r2SCAN+U and HSE06 gives In2V2O7 (space group Cm) a square of the largest thickness-shear coupling factor k of 2.1 %, a thin-film piezo coefficient e31f (max.) of 0.69 C m⁻² and a largest piezoelectric energy harvesting (PEH) figure of merit of 1.8 GPa.
r2SCAN+U and HSE06 gives Mg₂MnO₆V (space group P1, #1) a square of the largest thickness-shear coupling factor k of 16.0 %, a thin-film piezo coefficient e31f (max.) of 1.58 C m⁻² and a largest piezoelectric energy harvesting (PEH) figure of merit of 10.9 GPa.
r2SCAN+U and HSE06 predicts that Fe2O3 (space group Pna21) has a square of the largest thickness-shear coupling factor k of 2.1 %, a thin-film piezo coefficient e31f (max.) of 0.66 C m⁻² and a largest piezoelectric energy harvesting (PEH) figure of merit of 2.7 GPa.
r2SCAN+rVV10 and r2SCAN gives BeCdTe₂ (space group P4̄m2, #115) a square of the largest thickness-shear coupling factor k of 0.0 %, a thin-film piezo coefficient e31f (max.) of 0.01 C m⁻² and a largest piezoelectric energy harvesting (PEH) figure of merit of 0 GPa.
r2SCAN predicts that Mg₂O₃Zn (space group Cmc2₁, #36) has a square of the largest thickness-shear coupling factor k of 24.6 %, a thin-film piezo coefficient e31f (max.) of 1.55 C m⁻² and a largest piezoelectric energy harvesting (PEH) figure of merit of 30.6 GPa.
r2SCAN predicts that O₅Ta₂ (space group Cm, #8) has a square of the largest thickness-shear coupling factor k of 2.8 %, a thin-film piezo coefficient e31f (max.) of 1.26 C m⁻² and a largest piezoelectric energy harvesting (PEH) figure of merit of 7.1 GPa.
r2SCAN gives BaNiC2 (space group Amm2) a square of the largest thickness-shear coupling factor k of 1.1 %, a thin-film piezo coefficient e31f (max.) of 0.79 C m⁻² and a largest piezoelectric energy harvesting (PEH) figure of merit of 3.6 GPa.
r2SCAN predicts that Ca₄O₅Zn (space group I4, #79) has a square of the largest thickness-shear coupling factor k of 2.1 %, a thin-film piezo coefficient e31f (max.) of 0.39 C m⁻² and a largest piezoelectric energy harvesting (PEH) figure of merit of 1.1 GPa.